When a hydroxyl's H at interstitial H (charge -1; with two electrons trapped on metals) in amorphous In-Zn oxide (In:Zn = 1:5) is calculated with r²SCAN (remark: such values missed their lab check, which had only other elements; a learned potential made the glass; most sites may ionize in a larger cell; some sites include a lasting rearrangement of the glass; most sites are probably less stable than at charge +1), the absolute ²H quadrupole coupling constant C_Q, averaged over 24 sites is 0.220 MHz, the lowest absolute value of C_Q(²H) across 24 sites is 0.145 MHz, the maximum magnitude of the ²H quadrupolar coupling constant C_Q over 24 sites is 0.300 MHz, the site-to-site variation in the absolute ²H quadrupole coupling constant C_Q (1σ, 24 sites) is 0.046 MHz, the absolute ²H quadrupole coupling constant C_Q, averaged over the 8 sites where the attached O is coordinated by 1 In and 2 Zn is 0.210 MHz and the mean absolute value of C_Q(H-2) over the 3 sites where its O neighbour is bonded to 2 Zn is 0.217 MHz. When Be migration by the vacancy mechanism in ZrN (space group Fm-3m) (on N's site, paired with a vacancy of N) is calculated with r²SCAN (remark: not checked against measurements; activation energies built on it missed their lab check), the barrier to long-range 3D migration is 3.57 eV and the peak energy of the highest impurity–vacancy exchange step, measured from the most strongly bound impurity–vacancy pair is 3.57 eV. When gaseous NbF5(NHMe2)⁻ (doublet, anion of: (dimethylamine)pentafluoroniobium) is calculated with ωB97X-D3(BJ), the maximum Hirshfeld spin population on a single F atom is 0.05 and the Hirshfeld spin population on the dimethylamine ligand is 0.03. When a •N=Si2 center near the Si₃N₄ interface with polar GaN surfaces (GaN(0001)/a-Si₃N₄, Ga face, interface 1, distance 2.7 Å into a-Si₃N₄) is calculated with HISS (remark: one site in one model; the carrier is trapped on other atoms nearby; the same calculation in HSE06 missed its lab check), the +1/0 CTL relative to the GaN VBM is 1.09 eV and the 0/-1 CTL relative to the GaN VBM is 1.50 eV. When a Zn atom (bonded to 4 O; to 5 O without the defect; 2.41 Å from the defect) at an O vacancy (charge 0; the missing O was bonded to 3 In and 1 Zn; nearest metals In at 2.2 Å, In at 2.3 Å, Zn at 2.4 Å, Zn at 3.2 Å and Zn at 3.2 Å) in amorphous oxide with a metal composition of In:Ga:Zn = 2:1:3 is calculated with HSE06 on r2SCAN geometries (remark: such values missed their lab check; a learned potential made the glass; it may ionize in a larger cell; includes a lasting rearrangement of the glass), the ⁶⁷Zn quadrupolar coupling constant C_Q is 20.1 MHz. When the band of the umbrella of CH3 bonded to C (mixed with the wag of CH2 bonded to C and O; 2 modes per cell) at the reacting site after the step O-H* + SiMe3(OEt) → O-SiMe2(OEt)* + CH4 on α-cristobalite SiO₂(101) surface with 4.9 single silanol groups per nm² (lateral cell size 1.6 nm²) is calculated with rev-vdW-DF2 (remark: not checked against measurements; the product may have lower forms), the integrated IR absorption intensity per cell, polarised along the surface normal is 0.8 km/mol. When an O atom (bonded to 4 In; 3.80 Å from the defect) at an O vacancy holding one H (charge -1; as H on metal; the missing O was bonded to 4 In; nearest metals In at 1.9 Å, In at 1.9 Å, In at 2.2 Å, In at 2.7 Å and In at 3.9 Å) in amorphous In-Ga-Zn oxide (In:Ga:Zn = 4:1:1) is calculated with r²SCAN (remark: such values missed their lab check; a learned potential made the glass; it may ionize in a larger cell; metals trap two of the electrons, and in HSE06 such forms are almost never as stable as charge +1), the ¹⁷O C_Q is 1.84 MHz and the EFG tensor asymmetry is 0.68. We ran LAK on r2SCAN geometries on a Ga atom (bonded to 4 O; 3.98 Å from the defect) at an O vacancy (charge 0; the missing O was bonded to 3 Ga; nearest metals Ga at 1.5 Å, Ga at 1.6 Å, Ga at 2.1 Å, Ga at 3.6 Å and Ga at 3.7 Å) in amorphous gallium zinc oxide with an atomic Ga:Zn ratio of 5:1 (remark: such values missed their lab check; a learned potential made the glass) and found that its ⁷¹Ga quadrupole coupling C_Q (eQV_zz/h) is -13.9 MHz. When an O vacancy holding one H in amorphous In-Si oxide (In:Si = 5:1) (mean over sites, Fermi level at the conduction band minimum, against ½O2 and ½H2) is calculated with HSE06 (relaxed in HSE06) (remark: a learned potential made the glass; not checked against measurements), the formation energy in charge state +1 is 2.97 eV. We ran LAK on r2SCAN geometries on an In atom (bonded to 5 O; to 6 O without the defect; 2.63 Å from the defect) at an O vacancy (charge 0; the missing O was bonded to 3 In and 1 Ga; nearest metals Ga at 1.6 Å, In at 2.1 Å, In at 2.6 Å, In at 2.6 Å and Ga at 3.6 Å) in amorphous indium gallium oxide with an atomic In:Ga ratio of 1:1 (remark: such values missed their lab check, which had only other elements; a learned potential made the glass) and found that its C_Q(¹¹⁵In) is -466 MHz. We ran r²SCAN on the lithium interstitial adjacent to a scandium substitutional on hafnium in monoclinic hafnium dioxide (charge state 0) (remark: such values missed their lab check) and found that its O 1s core-electron binding energy shift ΔCEBE referenced to defect-free bulk (initial-state model, mean of 2 atoms at a distance of 1.7 Å from the defect centre) is -0.19 eV, its initial-state O 1s BE shift vs. pristine bulk (one atom, 1.8 Å from defect center) is -0.12 eV, its initial-state O 1s BE shift vs. pristine bulk (one atom, 2.4 Å from defect center) is -0.26 eV, its oxygen 1s initial-state core-level shift (CLS) in binding energy with respect to the pristine crystal, for the one atom with the lower value among 2 inequivalent types 2.8 Å from the center of the defect is -0.09 eV, its initial-state O 1s core-level binding energy shift relative to the pristine crystal, averaged over 2 atoms at 2.8 Å from the defect center (higher value of 2 inequivalent site types at that distance) is 0.15 eV and its initial-state O 1s BE shift vs. pristine bulk (one atom, 2.9 Å from defect center) is -0.05 eV. When the etch step (*N)2SiF2 + HF(g) → (*N)SiF3 + *NH (HF breaking the Si-N back bond; once the site has reacted with 1 HF) on amorphous Si3N4 with 4.3 NH2 and 4.3 NH per nm² (at the Si that starts bonded to F at 1.59, F at 1.61, N at 1.73 and N at 1.75 Å, whose 1.73 Å bond breaks, 1.16 nm² cell) is calculated with HSE06-D3(BJ)//r2SCAN+rVV10 with a ωB97M-V cluster correction (remark: r2SCAN+rVV10 missed its lab check on barriers; a proton is already shared or passed in the adsorbed state; its edge-sharing tetrahedra may be unusually reactive; one patch of a glass that a learned potential made; one site of one small amorphous model; the surface is metastable, as it has a lower form), the activation energy from the adsorbed state is 1.48 eV.